Calculated properties

A (110) slab of MnCoGe4 [I4/m] was studied in r²SCAN, where its specific surface energy equals 0.76 J/m2. The (101) surface of LiZn2ScS4 [Pmn21] was studied in r2SCAN+rVV10, where its specific surface energy equals 0.63 J/m2. Within r²SCAN, a (101) slab of TeO3 [Fddd] is found to have a specific surface energy of 0.57 J/m2. Within r2SCAN+U+rVV10, a (201) slab of ZnMnGeO4 [Pnma] is found to have a specific surface energy of 1.08 J/m2. Within r2SCAN+rVV10, the (01-12) surface of Na2MgSc2Te5 [P3m1] is found to have a specific surface energy of 0.50 J/m2. Within r²SCAN, a (11-1) slab of NaMoSi2O6 [C2/c] is found to have a specific surface energy of 1.17 J/m2. A (103) slab of MnFePd2 [P4/mmm] was studied in r²SCAN, where its specific surface energy equals 1.76 J/m2. A (10-10) slab of TiWN2 [P63/mmc] was studied in r²SCAN, where its specific surface energy equals 1.67 J/m2. A (10-13) slab of Cs3AgI2 [P-3m1] was studied in r²SCAN, where its specific surface energy equals 0.15 J/m2. Within r2SCAN+rVV10, a (001) slab of Ba3Mn2As2Te2 [I4/mmm] (remark: may be polar) is found to have a specific surface energy of 1.47 J/m2. A (310) slab of Nb3Zn [Pm-3n] was studied in r²SCAN, where its specific surface energy equals 2.23 J/m2. Within r²SCAN, a (110) slab of Sc2Mn3Si [C2] is found to have a specific surface energy of 1.86 J/m2.